{"compound": "AlN (wurtzite), Mg content 16.7% and Ti content 16.7% of cation sites", "system": "(0001) film, ε_xx = ε_yy = -2%, single SQS cell (Al32Mg8Ti8N48)", "method": "HSE06 on r2SCAN+rVV10 geometries", "remark": "this method missed its lab check", "calculated band gap (counting any defect levels) [eV]": 2.66}
{"compound": "polar orthorhombic (Pca21) ZrO2 with Y on 12.5% of the cation sites and F on 6.25% of the anion sites", "system": "stress-free, one quasi-random Zr28Y4O60F4 cell, lowest unconstrained path found for polarization reversal in 32 formula units", "method": "HSE06 on r2SCAN+rVV10 geometries", "calculated band gap (at the transition state) [eV]": 5.63}
{"compound": "anatase TiO2:In,Li (1 In replacing Ti, 1 interstitial Li, 8-formula-unit cell)", "system": "lowest-energy config. found, stress = 0, SG Cm", "method": "HSE06 on r2SCAN+rVV10 geometries", "remark": "not checked against measurements", "calculated band gap [eV]": 3.52}
{"compound": "anatase TiO2 with 1 Ga for Ti and 1 V for Ti in 8 formula units", "system": "lowest arrangement found, stress-free, space group P-42m", "method": "HSE06 on r2SCAN+rVV10 geometries", "remark": "not checked against measurements", "calculated band gap [eV]": 3.43}
{"compound": "SrTiO3 (perovskite, 8 f.u. cell, 4 Ba in place of Sr)", "system": "one quasi-random cell, (110) film at +2% biaxial strain, space group Cc", "method": "HSE06 on r2SCAN+rVV10 geometries", "remark": "not checked against measurements; for one orientation of the dopants", "calculated band gap [eV]": 3.75}
{"compound": "rutile TiO2 with 2 Al for Ti and 1 O vacancy in 8 formula units", "system": "lowest arrangement found, (001) film at -1% biaxial strain, space group Cm", "method": "HSE06 on r2SCAN+rVV10 geometries", "remark": "not checked against measurements", "calculated band gap [eV]": 3.83}
{"compound": "monoclinic (P21/c) HfO2 with Al on 6.25% of the cation sites and compensating vacancies on 1.56% of the O sites", "system": "clamped to the polar phase's (001) plane at -3% biaxial strain, in its own lowest orientation, one quasi-random Hf30Al2O63 cell", "method": "DFT-PBEsol", "remark": "not checked against measurements", "calculated band gap (counting any defect levels) [eV]": 3.84}
{"compound": "tetragonal (P42/nmc) Hf0.5Zr0.5O2 with Al on 6.25% of the cation sites, compensating vacancies on 1.56% of the O sites and uncompensated vacancies on 3.12% of the O sites", "system": "stress-free, one quasi-random Hf15Zr15Al2O61 cell", "method": "DFT-HSE06", "remark": "not checked against measurements", "calculated band gap (counting any defect levels) [eV]": 2.08}
{"compound": "tin-doped o-HfO2 (Pbcn), dopant content 25% of cation sites", "system": "fully relaxed, single Hf24Sn8O64 SQS", "method": "HSE06 on r2SCAN+rVV10 geometries", "remark": "not checked against measurements", "calculated band gap (counting any defect levels) [eV]": 5.54}
{"compound": "C-alloyed polar Pca2₁ Hf0.5Zr0.5O2 with C on 12.5% of cation sites", "system": "fully relaxed, single Hf14Zr14C4O64 SQS", "method": "DFT-HSE06", "remark": "not checked against measurements", "calculated band gap (counting any defect levels) [eV]": 5.01}
{"compound": "wurtzite GaN doped with 8.33% Sb on the cation sites", "system": "fully relaxed, single Ga44Sb4N48 SQS", "method": "HSE06 on r2SCAN+rVV10 geometries", "remark": "this method missed its lab check", "calculated band gap (counting any defect levels) [eV]": 1.50}
{"compound": "wurtzite GaN doped with 16.7% B on the cation sites", "system": "(0001) film, ε_xx = ε_yy = +2%, single SQS cell (Ga40B8N48)", "method": "DFT-r2SCAN", "remark": "the same calculation in HSE06 missed its lab check", "calculated band gap (counting any defect levels) [eV]": 2.14}
{"compound": "AlN with 18.8% cation-site Zr doping compensated by 6.25% cation-site vacancies in the layered-hexagonal (h-BN-type) phase, layers held planar", "system": "fully relaxed, single Al36Zr9N48 SQS", "method": "HSE06 on r2SCAN+rVV10 geometries", "remark": "this method missed its lab check", "calculated band gap (counting any defect levels) [eV]": 2.82}
{"compound": "Yb-doped tetragonal (P42/nmc) Hf0.5Zr0.5O2 with Yb on 12.5% of cation sites and compensating vacancies on 3.12% of O sites", "system": "fully relaxed, single Hf14Zr14Yb4O62 SQS", "method": "HSE06 on r2SCAN+rVV10 geometries", "remark": "not checked against measurements; 4f levels left out", "calculated band gap (counting any defect levels) [eV]": 5.58}
{"compound": "Lu-doped tetragonal (P42/nmc) Hf0.5Zr0.5O2 with Lu on 6.25% of cation sites and compensating vacancies on 1.56% of O sites", "system": "ε_xx = ε_yy = -2% referred to the polar phase's (001) plane, this phase's own lowest-energy orientation, one SQS realization, Hf15Zr15Lu2O63", "method": "HSE06 on r2SCAN+rVV10 geometries", "remark": "not checked against measurements", "calculated band gap (counting any defect levels) [eV]": 5.67}
{"compound": "vacancy-compensated Ga-doped Hf0.5Zr0.5O2 (monoclinic, P21/c) with 6.25% Ga on cation sites and 1.56% vacancies on O sites", "system": "ε_xx = ε_yy = +2% referred to the polar phase's (111) plane, this phase's own lowest-energy orientation, one SQS realization, Hf15Zr15Ga2O63", "method": "HSE06 on r2SCAN+rVV10 geometries", "remark": "not checked against measurements", "calculated band gap (counting any defect levels) [eV]": 5.33}
{"compound": "Mg-doped anatase TiO2 with 1 Mg substituting for Ti and 1 oxygen vacancy per 8 formula units", "system": "lowest-energy config. found, stress = 0, SG Cm", "method": "HSE06 on r2SCAN+rVV10 geometries", "remark": "not checked against measurements; the anatase cell is probably only metastable", "calculated band gap [eV]": 3.99}
{"compound": "polar Pca2₁ phase of ZrO2 with 18.8 cat.% Y and compensating vacancies on 4.69% of O sites", "system": "fully relaxed, single Zr26Y6O61 SQS", "method": "DFT-HSE06", "remark": "not checked against measurements; the polar phase is strongly distorted; a more distorted form of the stress-free polar phase is lower", "calculated band gap (counting any defect levels) [eV]": 5.06}
{"compound": "monoclinic (P21/c) Hf0.5Zr0.5O2 with Sc on 18.8% of the cation sites and compensating vacancies on 4.69% of the O sites", "system": "stress-free, one quasi-random Hf13Zr13Sc6O61 cell", "method": "HSE06 on r2SCAN+rVV10 geometries", "remark": "not checked against measurements", "calculated band gap (counting any defect levels) [eV]": 5.10}
{"compound": "polar orthorhombic (space group No. 29, Pca2_1) ZrO2 containing Mo on 6.25% of cation sites and compensating cation-site vacancies on 3.12% of cation sites", "system": "fully relaxed, single Zr29Mo2O64 SQS", "method": "HSE06 on r2SCAN+rVV10 geometries", "remark": "not checked against measurements", "calculated band gap (counting any defect levels) [eV]": 3.21}
{"compound": "Hf0.5Zr0.5O2 in the tetragonal P42/nmc phase", "system": "ε_xx = ε_yy = 0% referred to the polar phase's (111) plane, this phase's own lowest-energy orientation, one SQS realization, Hf16Zr16O64", "method": "DFT-PBEsol", "remark": "not checked against measurements", "calculated band gap [eV]": 4.24}
{"compound": "(10-10) 180° domain wall in wurtzite GaN", "system": "IDB* (zigzag) inversion domain wall, biaxial strain +1% normal to the polar axis", "method": "HSE06 on r2SCAN+rVV10 geometries", "remark": "not checked against measurements; small changes of the gap are unreliable", "calculated band gap (of a single domain, on the supercell's k-mesh) [eV]": 3.10, "calculated band gap (with the walls, on the supercell's k-mesh) [eV]": 3.07, "valence band edge relative to a single domain's [eV]": 0.05, "conduction band edge relative to a single domain's [eV]": 0.02}
{"compound": "non-polar orthorhombic (Pbcn) HfO2 with Ta on 12.5% of the cation sites and compensating vacancies on 3.12% of the cation sites", "system": "stress-free, one quasi-random Hf27Ta4O64 cell", "method": "HSE06 on r2SCAN+rVV10 geometries", "remark": "not checked against measurements", "calculated band gap (counting any defect levels) [eV]": 5.72}
{"compound": "non-polar orthorhombic (Pbcn) Hf0.5Zr0.5O2 with Al on 3.12% of the cation sites and F on 1.56% of the anion sites", "system": "stress-free, one quasi-random Zr16Hf15AlO63F cell", "method": "HSE06 on r2SCAN+rVV10 geometries", "remark": "not checked against measurements", "calculated band gap (counting any defect levels) [eV]": 6.16}